Calculated properties

| Compound | Space group | System | Functional | Remark | Energy of substitution [eV] |
|---|---|---|---|---|---|
| triclinic K₂HZnSbS₄ | P1̄ | point defect Sr_K (9-fold site), site fraction 1/8 | r²SCAN+D4 | doubtful: a missing or small moment may come from starting with too little spin, or none | -0.39 |
| hexagonal Y₂Co₁₂P₇ | P6̄ | point defect S_P (site 1 of 3), site fraction 1/14 | r²SCAN+rVV10 | doubtful: it includes the strain energy of another functional's geometry | 0.73 |
| rhombohedral Mg₃V₂O₈ | R3̄m | point defect Ti_V, site fraction 1/4 | HSE06 | doubtful: it includes the strain energy of another functional's geometry | 1.39 |
| cubic Ru₃Sn₇ | Im3̄m | point defect Cd_Ru, site fraction 1/12 | MS1 | doubtful: it includes the strain energy of another functional's geometry | 1.00 |
| rhombohedral Sr₃Bi₂Se₆ | R3̄m | point defect Sn_Bi, site fraction 1/6 | PET-OMat-S+D3(BJ) (machine-learned potential) | - | 0.18 |
| CaPd2Zn2 | P4/mbm | In substituting for Pd, 1 in 12 | vdW-DF-cx | doubtful: it includes the strain energy of another functional's geometry | 1.58 |
| α-GeSe | Pnma | point defect Sn_Se, site fraction 1/16 | HSE06 | doubtful: it includes the strain energy of another functional's geometry | 2.17 |
| monoclinic HgZn₄Te₅ | Cm | point defect Al_Zn (site 2 of 4), site fraction 1/12 | SevenNet-0 (machine-learned potential) | - | 0.00 |
| hexagonal CrN₂ | P6₃/mmc | vanadium atom occupying a Cr lattice site, site fraction 1/18 | GAM | - | -0.85 |
| chalcopyrite ZnSiAs2 | - | bromine-on-arsenic substitution, substitution level 1/16 | PBEsol | - | 1.25 |
| monoclinic La₅Ga₂ | C2/c | point defect Si_Ga, site fraction 1/8 | PBEsol | - | -0.32 |
| Ti2Ru | P4/mmm | Ag substituting for Ru, 1 in 8 | PET-OMat-S (machine-learned potential) | - | 2.11 |
| wurtzstannite Cu₂ZnSiSe₄ | - | point defect In_Si, site fraction 1/4 | PBEsol | - | 0.11 |
| MnRhP | P-62m | Cl substituting for P (next to 3 Mn and 6 Rh), 1 in 9 | r2SCAN | - | 3.05 |
| rhombohedral MgSnF₆ | R3̄ | point defect Sb_Sn, site fraction 1/4 | r2SCAN | - | 2.53 |
| tetragonal Zr₂MoGe₂ | P4/mbm | point defect Ti_Zr, site fraction 1/12 | r²SCAN+SOC | doubtful: it includes the strain energy of another functional's geometry | 0.56 |